DFT results

PBE run on NiZnN2Cl2 (space group Amm2), at 2 GPa finished: average DOS within approximately ±0.2 eV of the Fermi level = 0.421 states/eV per atom
PBE+D3(BJ) run on InAlO₃ (space group Pm-3m) finished: average DOS within approximately ±0.2 eV of the Fermi level = 0.247 states/eV per atom
PBE run on Bi₂RuFeO₆ (space group R3), (0001) plane strained biaxially by -2.4% (remark: not the ground state) finished: average DOS within approximately ±0.2 eV of the Fermi level = 0.655 states/eV per atom, largest atomic spin magnetic moment = 3.433 μB, mean biaxial stress (tension positive) = -5.180 GPa
PBEsol run on WCrO₆ (space group Pmm2) finished: average DOS within approximately ±0.2 eV of the Fermi level = 0.168 states/eV per atom
RPBE run on ZrMoO₆ (space group Pmm2), (100) plane strained biaxially by -1% finished: average DOS within approximately ±0.2 eV of the Fermi level = 0.966 states/eV per atom
PBEsol run on Si₄CSn₃ (space group Pm), P = 0.5 GPa (remark: doubtful: the k-mesh, or the interpolation on it, may be too coarse) finished: average DOS within approximately ±0.2 eV of the Fermi level = 0.201 states/eV per atom
r2SCAN run on fluorite-type PtSn2 (space group Fm-3m), on the lattice of PtIn2 finished: average DOS within approximately ±0.2 eV of the Fermi level = 0.304 states/eV per atom, average electron speed at the Fermi level = 9.359 10⁵ m/s
GFN1-xTB (tight binding) run on titanium disulfide (space group P-3m1), (0001) plane strained biaxially by +3% (remark: doubtful: it relaxed to a cell whose proportions differ from the given one's by over 8%) finished: average DOS within approximately ±0.2 eV of the Fermi level = 0.473 states/eV per atom, average electron speed at the Fermi level = 0.967 10⁵ m/s, strain energy = 11.94 meV/atom, mean biaxial stress (tension positive) = 3.381 GPa